First-principles data

surface-hydroxylated m-ZrO2(001) (7.5 OH_br/nm²), surface Zr atom (bonded to 7 O; 1.5 Å below the surface's top heavy atom; one of 4 alike)
functional: HSE06 ΔSCF on r²SCAN+rVV10 geometries
remark: its lab check passed, but had no case like this; less sure for a transition metal in a compound
ΔEB(Zr 3d5/2) relative to the substrate line: 0.13 eV

the reaction AlI3* → AlI2* + I* on Cu(111)
functional: harmonic transition-state theory on optB88-vdW//rev-vdW-DF2
remark: the same calculation in rev-vdW-DF2 missed its lab check on barriers; it probably has a faster way to split
log10(kf/s⁻¹) at 200 °C: 11.5
log10(kf/s⁻¹) at 300 °C: 11.7
log10(kf/s⁻¹) at 400 °C: 11.8
log10 of the reverse rate constant in s⁻¹ at 300 °C, per site at unit coverages: 12.0
log10 of the reactive sticking probability at 300 °C: 0.0

aqueous reaction H3PO4 + Y(OH)2(OY(OH)2(H2O))(H2O) → Y(OH)2(OP(O)(OH)2)(H2O) + Y(OH)3(H2O), 1 M in pure H2O, no dissociation, no explicit solvent waters
functional: DLPNO-CCSD(T)/CBS//B3LYP-D4 plus ωB97M-V/SMD solvation
remark: checked against only a few measurements
reaction Gibbs energy ΔrG at 25 °C: -36.5 kJ/mol

the 180° domain wall on (100) in tetragonal BaTiO3, with a and b clamped to SrTiO3
functional: r²SCAN+rVV10
remark: not checked against measurements
EDW: 17.7 mJ/m²
domain-wall sideways-motion barrier per unit area (entire wall advancing one step): 80.0 mJ/m²
polarisation change across the domain wall: 86.8 μC/cm²
domain-wall expansion (wall-normal): 1 pm
largest Bloch-like polar displacement in the wall: 0.000 Å

first transition state in the aqueous cleavage of the Si-F bond of Si(OH)3-F by OH⁻, 3 further explicit waters, etchant at 1 mol/L, associative path; at this point: Si-O forms and 2 H transfers
functional: ωB97M-V/SMD//B3LYP-D4
Si–F(leaving group) Wiberg bond index: 0.53
IAO partial charge of the central Si: 1.93 e
IAO charge q(F) of the leaving atom: -0.65 e
Wiberg bond order of the Si–O bond being formed: 0.28

hydrolytic Si–N scission by the acid H3O⁺(aq) in a Si(NH2)2F-NHSiH3 cluster representing silicon nitride, 4 additional explicit water molecules, 1 M etchant, associative mechanism
functional: LC-ωPBE-D3(BJ)/SMD//B3LYP-D4
remark: this method missed its lab check; in ωB97M-V/SMD it lies below a neighboring minimum, so is no barrier from that side
Gibbs free energy of the second transition state (H transfer) relative to the separated reactants at 25 °C: -24.0 kJ/mol

low quartz (SiO2), vacancy-Zr pair (V_Si–Zr_Si), charge -1, spin 1/2, about C1 symmetry, nucleus: Zr with 6 O at 1.96 to 2.42 Å, part of the defect, 2.42 Å from the atom with the most spin
functional: PBEsol on HSE06 geometries
remark: the isotropic part lacks core polarization
⁹¹Zr anisotropic hyperfine coupling constant b (A∥ = a + 2b): 0.28 MHz

a free-standing (100) film of 2 cation layers cut from polar orthorhombic (Pca21) Hf0.5Zr0.5O2, polar axis c, Hf and Zr in alternate planes, with 2 H2O taken up on each face per 26 Å² cell
functional: PBEsol on r²SCAN+rVV10 geometries
remark: not checked against measurements; sensitive to the arrangement of H
ΔE_vac (P+ surface minus P− surface): -0.16 eV

C (space group Fd-3m), B on C's site, neutral, 1 unpaired electron
functional: r²SCAN + T-matrix and Boltzmann transport
remark: this method missed its lab check; leaves out scattering by the defect's spin or reorientation; the change in the bonds probably reaches beyond the atoms calculated; rough, as its electronic state depends on the k-points; the force constants are rough; sensitive to a small gap between the defect's levels
defect concentration at which κ_latt(300 K) is 10% below its defect-free value: 8.7e+18 cm⁻³
defect concentration at which κ_latt(300 K) is 50% below its defect-free value: 1.4e+20 cm⁻³

N at the coincidence interface of Ru(0001) with N-terminated TiN(111), 1.01 nm² of interface per solute atom, surface cell ratio 16:13, relative rotation 13.9°, residual TiN strain 0.3% / 0.3%
functional: RPBE
remark: not checked against measurements; an idealized interface, with no sites tried inside the TiN
solute binding energy at the most stable site relative to an interstitial site in bulk Ru, negative if bound: -0.71 eV

the gas-phase dissociation MoBr2(CO) → MoBr2 + CO
functional: ωB97M-V//ωB97X-D3(BJ)
remark: not checked against measurements
ΔE_diss(0 K): 1.03 eV

gaseous W(vinyl)Cl5⁻, doublet, anion of: pentachloro(vinyl)tungsten
functional: ωB97X-D3(BJ)
Hirshfeld charge q(W): 0.46 e
q_Hirshfeld(vinyl): -0.29 e
least positive chlorine partial atomic charge (Hirshfeld): -0.31 e
most positive stockholder (Hirshfeld) charge of any Cl atom: -0.17 e
Hirshfeld spin population on the W atom: 0.78
Hirshfeld-integrated spin density ρs on the ethenyl group: 0.04

a-In-Ga-O (cation ratio In:Ga = 3:1), Ga atom (bonded to 5 O at 1.82 to 2.10 Å), non-defective cell, melt-quench realization 4
functional: LAK on r²SCAN geometries
remark: such values missed their lab check; a learned potential made the glass
C_Q(⁷¹Ga): 16.1 MHz

gaseous Rh(C5Me5), name: (pentamethylcyclopentadienyl)rhodium
functional: PBE0-D3(BJ)//ωB97X-D3(BJ)
remark: not checked against measurements
VIE: 5.70 eV
adiabatic ionisation potential (AIP): 5.51 eV
vertical electron affinity: 0.56 eV
AEA: 0.60 eV
vertical detachment energy of the anion: 0.62 eV

zinc-blende BAs, C-on-As substitution (C_As), -1 charge state, 1 × 10²⁰ defects per cm³, excluding phonon scattering by free carriers
functional: r²SCAN + T-matrix and Boltzmann transport
remark: this method missed its lab check on dopants that give free carriers
kL (T = 300 K, boundary scattering length 20 nm): 19.5 W m-1 K-1
kL (T = 300 K, boundary scattering length 100 nm): 56.4 W m-1 K-1
kL (T = 300 K, boundary scattering length 1000 nm): 131 W m-1 K-1

amorphous In-Zn oxide (In:Zn = 1:5), H atom (neighbours Zn at 1.84 Å (which has 4 O), In at 2.00 Å (4 O); nearest O at 2.60 and 2.72 Å) at an O vacancy holding one H (charge 0; as H on metal; the missing O was bonded to 2 In and 1 Zn; nearest metals In at 2.3 Å, Zn at 2.5 Å, Zn at 2.6 Å, In at 2.7 Å and In at 2.8 Å)
functional: LAK on r²SCAN geometries
remark: a learned potential made the glass; the structure isn't a minimum in HSE06; this form is never the stable one in HSE06
s-orbital spin population in the atom's PAW sphere: 0.017 electrons

a single Au adatom at an A step (with a square microfacet) of Ni(111)
functional: RPBE
energy at the lower step edge relative to the terrace: -0.533 eV

TiNBr2* → TiBr2* + N* on TiN(100) (N/Ti-terminated)
functional: optB88-vdW//rev-vdW-DF2
remark: this method puts whole depositions too far uphill
reaction energy for separately adsorbed reactants and products: 2.82 eV

polycrystalline C11b WSi2 interconnect line with a 1 nm nonconducting liner, trench twice as deep as wide, 295 K, diffuse walls, no grain boundaries
functional: r²SCAN + a Boltzmann-Landauer line model
remark: not checked against measurements; some of the line model's inputs missed their lab checks
interconnect line resistance per unit length, trench width 12 nm: 2100 Ω/μm

gaseous InMe2(CF3), name: dimethyl(trifluoromethyl)indium
functional: ωB97M-V//ωB97X-D3(BJ)
contribution of carbon 2p atomic orbitals to the molecular orbital that loses an electron on vertical ionization: 41 %
contribution of fluorine 2p atomic orbitals to the molecular orbital that loses an electron on vertical ionization: 26 %
contribution of indium 5p atomic orbitals to the molecular orbital that loses an electron on vertical ionization: 14 %
contribution of carbon 2s atomic orbitals to the molecular orbital that loses an electron on vertical ionization: 12 %
hole-orbital weight outside the occupied free-atom shells (vertical ionization): 4 %
RMS radius of the orbital vacated by vertical ionization: 2.0 Å

coincidence interface of Ir(111) with Ti(0001), surface cell ratio 16:13, misorientation 13.9°, Ti strain ε1 = 2.7%, ε2 = 2.7%
functional: RPBE
remark: not checked against measurements; an idealized interface; the interface's composition is only metastable
work of separation for cleavage within the Ir, with its interfacial layer left attached: 2.74 J m⁻²

clean Ir(111) surface, C atom (bonded to O and 2 C, and to Ir of the surface; C-O 1.41 Å, C-C 1.44 to 1.50 Å, C-surface Ir 2.17 Å) of intact adsorbed acetylacetone (enol), adsorbed at a surface density of 0.98 × 10¹⁴ per cm²
functional: PBEsol ΔSCF on r²SCAN+rVV10 geometries
remark: not checked against measurements
core-level C 1s binding-energy shift (relative to C bonded to O and 2 C in gaseous Hacac, 1.31, 1.38 and 1.49 Å from its heavy neighbours, after adding the adsorbate-free surface's work function): -1.33 eV

a-In-Ga-O (cation ratio In:Ga = 1:1), In atom (bonded to 6 O; to 7 O without the defect; 2.89 Å from the defect) at interstitial H (charge -1; as a hydroxyl; nearest metals In at 2.4 Å, In at 2.5 Å, Ga at 2.8 Å, In at 2.9 Å and In at 3.0 Å)
functional: r2SCAN
remark: such values missed their lab check, which had only other elements; a learned potential made the glass; it may ionize in a larger cell; metals trap two of the electrons, and in HSE06 such forms are almost never as stable as charge +1; includes a lasting rearrangement of the glass
¹¹⁵In quadrupolar coupling constant C_Q: 97 MHz
EFG tensor asymmetry: 0.31

Gd:Hf0.5Zr0.5O2 in the antipolar Pbca phase, 6.25 cation% Gd, with compensating V_O on 1.56% of O sites, εxx = εyy = +3% referred to the polar phase's (111) plane, this phase's own lowest-energy orientation, one SQS realization, Hf15Zr15Gd2O63
functional: HSE06 on r²SCAN+rVV10 geometries
remark: not checked against measurements
energy difference from the polar Pca2_1 film, E − E_film(Pca2_1): -6.7 meV per formula unit

*Al(C2H5)2I → *Al(C2H5)2 + *I on theta-CuAl2(001) (Al-terminated)
functional: rev-vdW-DF2
remark: this method missed its lab check; the top lies below the separated reactants or products
reaction barrier measured from the adsorbed reactant: 0.16 eV
Ea,app (from the gas-phase reactant): -1.41 eV

gaseous SeHF, name: fluorohydridoselenium
functional: binary-encounter-Bethe (BEB) theory on Hartree-Fock orbitals with an ωB97M-V threshold
remark: not checked against measurements
rate coefficient for ionization by electron impact (Maxwell–Boltzmann distribution, k_BT_e = 2 eV): 1.6e-16 m³/s
rate coefficient for ionization by electron impact (Maxwell–Boltzmann distribution, k_BT_e = 3 eV): 1.2e-15 m³/s
rate coefficient for ionization by electron impact (Maxwell–Boltzmann distribution, k_BT_e = 5 eV): 7.2e-15 m³/s
rate coefficient for ionization by electron impact (Maxwell–Boltzmann distribution, k_BT_e = 10 eV): 3.5e-14 m³/s

gas-phase reaction SiMe(OMe)3 + HF → SiMeF(OMe)2 + MeOH
functional: ωB97M(2)//PBE0-D3(BJ)
remark: not checked against measurements; the barrier from the reactants' complex may be much higher
enthalpy of activation at 298 K (one step, relative to separated reactants): 53.5 kJ/mol

HCOOH(ads) → HCO(ads) + OH(ads) on O-covered Mo(110), initial O coverage 10.7 atoms nm⁻², lateral cell area: 1.12 nm²
functional: RPBE//rev-vdW-DF2
remark: the layer has a lower arrangement that the search missed; the barrier may be far too high, as the path may not begin at the reactant's lowest pose; counts from the reactant's rearranged layer; the top may be too high, as its layer is in a higher form than the reactant's
ETS − E(separately adsorbed products): 2.34 eV
transition-state destabilization relative to the clean surface, both energies referenced to the gas (positive = less stable): 1.47 eV

interstitial Na in amorphous Y2O3, charge q = +1, average of all cells
functional: r2SCAN
remark: not checked against measurements; a learned potential made the glass
Em for migration 10 Å away from the lowest-energy site: 2.59 eV

BN (space group F-43m), Fe on B's site, in its lowest form at each charge
functional: r2SCAN
remark: not checked against measurements
relaxation volume (charge state -1, electron reservoir at the VBM): 10.6 Å³
trace of the relaxation volume tensor for q = -1, EF at the CBM: 10.1 Å³
linear strain dependence of the formation energy under in-plane biaxial tension on (001), defect charge -1, Fermi level pinned at the valence band edge: -408 meV/%
dE_f/dε (uniaxial stress ∥ [110], tensile ε > 0, q = -1, EF = E_VBM): -205 meV/%

diamond-cubic Ge, K interstitial (K_i), using elemental reference phases for the atomic chemical potentials
functional: HSE06
remark: an unsure finite-size correction; a lower state may be missing; not checked against measurements
formation energy with the Fermi level at midgap: 3.24 eV
stable charge state q at midgap EF: 1 e
E_form at the VBM (q = +1): 2.87 eV

Sc–In pair (neutral atoms, isolated), lowest-energy state found, zero impact parameter, as a function of c.m. collision energy
functional: scalar-relativistic PBE0
remark: not checked against measurements
distance of closest approach at 1 eV: 2.180 Å
distance of closest approach at 3 eV: 2.000 Å
distance of closest approach at 10 eV: 1.712 Å
distance of closest approach at 30 eV: 1.422 Å
distance of closest approach at 100 eV: 1.102 Å
distance of closest approach at 300 eV: 0.835 Å